Simulation summary

r2SCAN+rVV10 predicts that GaN(0001) (0.75 ML NH2 and 0.25 ML NH3 filling the Ga top sites) + 1.9 HCl adsorbed per nm² (surface area of 1.05 nm² per cell) (remark: a rebuilt layer, which a real surface needn't reach; the polar slab has an unscreened field) has a Q_Bader (mean, before modification) of surface N that ends up bonded to 1 added H of -1.66 e, a mean Bader charge of surface N bonded to 1 added H, after modification of -1.49 e, a dbb(N–Ga), mean over intact back bonds, before modification, surface N bonded to 1 added H of 1.949 angstrom and an avg. N-Ga back bond length, modified surface, intact bonds, surface N with 1 added H of 1.951 angstrom.